PBE+D3(BJ) run on ZnAgN in P6_3/mmc finished: volume = 13 Å³/atom
r2SCAN run on Sr3MnAlO6 in C2/c finished: net moment = 0.4 μB/atom
r2SCAN run on ordered W0.375Mo0.625N in P-3m1, -2% biaxial strain in the (0001) plane finished: strain normal to the (0001) plane = 1.120 %
LDA run on B2NAs in P3m1, on the lattice of B2NP finished: bulk modulus = 281 GPa
PW91 run on Sn2Ag3Ni3 in Pmm2 (remark: doubtful: it includes the strain energy of another functional's geometry) finished: energy of formation = 0.1 eV/atom
PBE run on marcasite-type iron diselenide in Pnnm, +1.5% uniaxial strain along [001] (remark: doubtful) finished: lowest optical phonon at the zone centre (negative if imaginary) = 144.8 cm⁻¹
PBEsol run on PdIrSi4 in R-3m, at 2 GPa finished: lattice constant a = 4.018 Å, lattice constant c = 19.67 Å, density = 7.442 g/cm³, mean distance to the nearest neighbour = 2.444 Å, mean distance from the Pd site to its 8 nearest neighbours = 2.476 Å
PBEsol run on hexagonal gallium phosphide, +5.4% shear strain between [0001] and [11-20] finished: energy relative to the unstrained cell = 7.770 meV/atom, shear stress = 2.288 GPa
PBEsol run on Ga2CdS2Se2 in C2 finished: energy of formation = -0.6 eV/atom
PBEsol run on B1 lutetium monosulfide, -3% biaxial strain in the (110) plane finished: energy relative to the unstrained cell = 22.06 meV/atom, mean in-plane stress, positive in tension = -6.780 GPa
PET-OMat-S (machine-learned potential) run on Al2AgCo in P4/mmm finished: volume = 14 Å³/atom
PBEsol run on RbCsO in F-43m finished: lowest optical phonon at the zone centre (negative if imaginary) = 100.1 cm⁻¹, mean electronic relative permittivity = 4.056